First-principles data

Formula, Symmetry, Method, ΔEf [eV per atom]
SrMg3Ag2, P6/mmm, PET-OMat-S (machine-learned potential), -0.2